Computed values

r2SCAN+rVV10 predicts that Hf0.25Zr0.75O2:Gd (12.5 cat%) in the monoclinic P21/c phase with compensating V_O on 3.12% of sites (σ = 0, single SQS configuration, Zr21Hf7Gd4O62) has a unit-cell angle β of 98.7 deg and a V per cation of 35.67 Å³. rev-vdW-DF2//r2SCAN+rVV10 predicts that As(OEt)3 adsorbed on hydroxylated α-Al2O3(0001), with 15.3 bridging OH per nm² (non-dissociative adsorption, θ = 0.73 nm⁻²) (remark: not checked against measurements) has a binding energy to the surface (negative if bound) of -0.99 eV. r2SCAN-D4//ωB97X-D3(BJ) predicts that the gas-phase dissociative electron attachment e⁻ + WSCl4 → WSCl3⁻ + Cl (remark: not checked against measurements) has a thermochemical reaction threshold ΔE(0 K) of 0.77 eV. B2GP-PLYP-D3(BJ)//ωB97X-D3(BJ) predicts that the gas-phase electron-impact dissociative ionization e + InH2I → InH2⁺ + I + 2e (remark: not checked against measurements) has a thermochemical reaction threshold ΔE(0 K) of 9.75 eV. a collision-limit estimate on ωB97M-V//PBE0-D3(BJ) predicts that the gas-phase reaction NiCp2 → NiCp + Cp (remark: not checked against measurements; unsure, as CCSD(T) disagrees) has an upper-bound log10 k(p→∞) at 200 °C, with k in s⁻¹ of -16.4, an upper-bound log10 k(p→∞) at 300 °C, with k in s⁻¹ of -10.0 and an upper-bound log10 k(p→∞) at 400 °C, with k in s⁻¹ of -5.5. PBE0-D3(BJ) predicts that the gas-phase reaction SeMe(NEt2) → SeMe + NEt2 (remark: not checked against measurements) has a bond dissociation energy at 298 K (as an enthalpy) of 189.2 kJ/mol and a molar reaction entropy Δ_rS_m at 298 K and 1 bar of 178 J/(mol K). ωB97X-D3(BJ) predicts that the transition state of the gas-phase reaction Hf(MeCp)2(CH3)2 + Si(NH2)4 → Hf(NHSi(NH2)3)(MeCp)(CH3)2 + MeCpH (singlet path; second reactant: a molecular model of an amino group; surface modeled: silicon nitride; MeCpH: 1-methylcyclopentadiene) (remark: another of the model's groups binds in the highest saddle, which may lie too low) has an imaginary frequency magnitude of 1512 cm-1, an internuclear distance R(Hf–N) of the additional bond between the two reactant fragments of 2.39 Å, a Hf-N Mayer bond order (extra bond between the reactants) of 0.42 and a Hirshfeld partial charge summed over the first reactant's atoms of -0.15 e. HSE06 on r2SCAN+rVV10 geometries gives an isolated slab with 8 metal-atom layers built from bulk P21/c HfO2 in the (011) orientation (uncapped, biaxial strain: +3%) (remark: not checked against measurements; the k-mesh can miss a band edge) an energy from the valence band maximum to the vacuum level (average of both surfaces) of 7.03 eV, an Eea averaged over the two sides of 1.72 eV and a theoretical band gap (counting any surface states) of 5.30 eV.